{"compound": "Ru", "system": "(10-10) face, thickness t = 4.6 Å", "method": "optB88-vdW", "work function φ [eV]": 5.23, "experiment": "work function 4.6 eV (single crystal, (10-10) face, recommended from several methods)"}
{"compound": "AlGaN3Y", "space_group": "Cm", "method": "HSE06@PBE", "calculated band gap Eg [eV]": 3.63}
{"compound": "MoPdS6Ti", "space_group": "Cm", "method": "DFT (LDA)", "calculated band gap Eg [eV]": 0.00}
{"compound": "Al5As3PSb", "space_group": "Cm", "method": "PET-MAD-S 1.6 (machine-learned potential)", "ΔHf [eV per atom]": -0.54}
{"compound": "GeMnNb", "space_group": "P-62m", "system": "(10-10) face, thickness t = 5.5 Å", "method": "DFT-PBE", "electronic DOS in a window of about ±0.2 eV centered on the Fermi energy [states/eV per atom]": 0.860, "spin polarization near the Fermi level [%]": -0.86, "largest single-site spin moment (m_max) [Bohr magnetons]": 2.738}
{"compound": "NbO8Ti3", "space_group": "Cmmm", "method": "DFT-r2SCAN", "unit-cell parameter a [Å]": 6.569, "b-axis lattice constant [Å]": 6.619, "unit-cell edge length c [Å]": 5.972}
{"compound": "B2NP", "space_group": "P3m1", "system": "neutral antisite phosphorus on the boron sublattice (3-fold site), 36 atoms per supercell", "method": "HSE06@PBE", "calculated energy gap between occupied and unoccupied states [eV]": 0.025}
{"compound": "InTe", "space_group": "P63/mmc", "system": "two-dimensional crystal, 1-layer-thick film", "method": "r2SCAN+rVV10", "electron affinity (EA) [eV]": 3.73}